TiWN2 (P4/mmm)
functional: LAK
remark: doubtful: it includes the strain energy of another functional's geometry
formation enthalpy: -0.74 eV atom⁻¹

CdZn5O6 (Cm, no. 8)
functional: PBE
formation enthalpy: -1.35 eV atom⁻¹

Cr2PBr2I (Pmm2, no. 25), magnetic ordering: ferromagnetic
functional: LDA
remark: doubtful: it includes the strain energy of another functional's geometry
formation enthalpy: -0.36 eV atom⁻¹

Pt4Ni2Ge3 (Amm2)
functional: LDA
formation enthalpy: -0.28 eV atom⁻¹

zinc-blende ScN (F-43m)
functional: PBEsol
formation enthalpy: -1.73 eV atom⁻¹
lab value: ScN (Fm-3m): formation enthalpy = -75 kcal/mol (298 K)

CsGeFI2 (P4/mmm, no. 123)
functional: PET-MAD-S 1.6 (machine-learned potential)
formation enthalpy: -1.49 eV atom⁻¹

ordered YAlGe0.75Si0.25 (Amm2, no. 38)
functional: PBE
remark: doubtful: it includes the strain energy of another functional's geometry
formation enthalpy: -0.66 eV atom⁻¹

BaCuGaP2 (I-4m2, no. 119)
functional: TPSS
formation enthalpy: -0.61 eV atom⁻¹